Compound; Space group; System; Theory; Result
Nb5Se4; I4/m; Fe substituting for Nb (7-fold site), 1 in 15; r²SCAN; "DOS within ~0.4 eV of EF 0.500 states/eV per atom; spin polarization around the Fermi energy -9.23 %; total spin magnetic moment of the cell 3.295 μ_B; maximum spin magnetic moment on a single atom 2.976 μ_B"
Y3Pd2Si3; P21/m; neutral silicon vacancy (4-fold site), 32-atom supercell; r²SCAN; DOS within ~0.4 eV of EF 0.417 states/eV per atom
RhPt3Al4; R3; zinc substituting for aluminum (next to 6 Al, 5 Pt and 2 Rh), 1 in every 16 substituted; r²SCAN; DOS within ~0.4 eV of EF 0.407 states/eV per atom
orthorhombic perovskite NaOsO3(100); -; film thickness 10.7 Å; HSEsol+SOC; DOS within ~0.4 eV of EF 0.218 states/eV per atom
ScTiAl6; P4/mmm; cadmium substituting for aluminum (next to 8 Al, 2 Sc and 2 Ti), 1 in every 24 substituted; r²SCAN+SOC; DOS within ~0.4 eV of EF 0.368 states/eV per atom
Pd5CuSn2; Pbam; neutral interstitial nitrogen atom, 32-atom supercell; r²SCAN; DOS within ~0.4 eV of EF 0.342 states/eV per atom
Zr5NiSb3; P63/mcm; cobalt substituting for nickel, 25% Co doping; DFT-LDA; DOS within ~0.4 eV of EF 0.700 states/eV per atom
ZrNbB2; C2; N substituting for B (9-fold site), 1 in 14; MS-PBEl; DOS within ~0.4 eV of EF 0.326 states/eV per atom
VPt2Pd; P4/mmm; neutral antisite vanadium on the palladium sublattice, 32-atom supercell; r²SCAN+rVV10; "DOS within ~0.4 eV of EF 0.842 states/eV per atom; spin polarization around the Fermi energy 64.87 %; total spin magnetic moment of the cell 14.38 μ_B; maximum spin magnetic moment on a single atom 1.792 μ_B"
MnPtCu2; I4/mmm; gallium substituting for copper, 25% Ga doping; r²SCAN+rVV10; "DOS within ~0.4 eV of EF 0.282 states/eV per atom; spin polarization around the Fermi energy -7.99 %; total spin magnetic moment of the cell 8.397 μ_B; maximum spin magnetic moment on a single atom 4.010 μ_B"
TiIrCo6; P4/mmm; -; GGA-PBEsol; "DOS within ~0.4 eV of EF 1.444 states/eV per atom; spin polarization around the Fermi energy 4.77 %; maximum spin magnetic moment on a single atom 0.841 μ_B"
Pd3Au4Bi; I4/mmm; neutral bismuth vacancy, 32-atom supercell; r²SCAN+SOC; DOS within ~0.4 eV of EF 0.495 states/eV per atom